Simulation summary

Q: What does DFT-LDA give for Y3SnSb4 (yttrium tin antimonide) in Pm-3m?
A: The DOS within ~0.4 eV of EF is 0.344 states/eV per atom.

Q: What does vdW-DF-C09 give for ZnPbAsSb in Cc?
A: The DOS within ~0.4 eV of EF is 0.161 states/eV per atom.

Q: What does AM05 give for the Au-Li compound Au3Li in Fmmm?
A: The DOS within ~0.4 eV of EF is 0.238 states/eV per atom.

Q: What does DFT-LDA give for ordered TiSe1.5Te0.5 in P-6m2?
A: The DOS within ~0.4 eV of EF is 0.691 states/eV per atom.

Q: What does r²SCAN+SOC give for TaWN2 (tantalum tungsten nitride) in P-6?
A: The DOS within ~0.4 eV of EF is 0.426 states/eV per atom.

Q: What does HSE06 hybrid DFT give for the Ti-Rh-Ag-Al compound TiRhAg2Al8 in P422?
A: The DOS within ~0.4 eV of EF is 0.349 states/eV per atom.

Q: What does vdW-DF-cx give for the Ta-V-Ir-Al compound TaVIr6Al4 in I4/mmm?
A: The DOS within ~0.4 eV of EF is 0.374 states/eV per atom.

Q: What does r2SCAN meta-GGA give for MgCo6P4 (magnesium cobalt phosphide) in P-6m2?
A: The DOS within ~0.4 eV of EF is 0.543 states/eV per atom.

Task: estimate the AM05 result for VSSe in P3m1.
Answer: DOS within ~0.4 eV of EF 0.619 states/eV per atom, spin polarization near the Fermi level -8.48 % and max. atomic spin moment ms 0.573 Bohr magnetons

Q: What does HSE06 hybrid DFT give for Ru3Mn3NbTa2Ti3 in Cmm2?
A: The DOS within ~0.4 eV of EF is 0.184 states/eV per atom and the mixing enthalpy with respect to P4mm TiNbMnRu and P4mm TiTaMnRu is 0.28 meV per atom.

Task: estimate the rVV10 result for Ta4Hf4Se3S in I4mm.
Answer: DOS within ~0.4 eV of EF 0.568 states/eV per atom, Voigt–Reuss–Hill shear modulus 49.01 GPa, Young's modulus (Voigt–Reuss–Hill average) 120.7 GPa, elastic stiffness c11 267.8 GPa, elastic stiffness c12 39.50 GPa and elastic stiffness c13 37.54 GPa

Q: What does DFT (PBEsol) give for cubic MoPbO3?
A: The DOS within ~0.4 eV of EF is 0.452 states/eV per atom and the max. Γ phonon freq. (computed cell) is 679.5 cm^-1.

Task: estimate the HSE06 hybrid DFT result for B1 InAs.
Answer: DOS within ~0.4 eV of EF 0.404 states/eV per atom and max. Γ phonon freq. (computed cell) 180.0 cm^-1

Task: estimate the HSE06 hybrid DFT result for the Co-Al-Cu compound CoAl2Cu in P4/mmm.
Answer: DOS within ~0.4 eV of EF 0.186 states/eV per atom, spin polarization near the Fermi level -8.97 % and max. atomic spin moment ms 1.252 Bohr magnetons

Task: estimate the HISS+SOC result for In3SbS2 in Fmmm.
Answer: DOS within ~0.4 eV of EF 0.254 states/eV per atom

Q: What does HSE06 hybrid DFT give for the Pd-Au-In compound PdAuIn2 in P-3m1?
A: The DOS within ~0.4 eV of EF is 0.345 states/eV per atom.